PBEsol+D3(BJ) run on C8H24Cl2AgN4O8 [P-1] finished: average DOS within approximately ±0.4 eV of the Fermi level = 0.060 states/eV per atom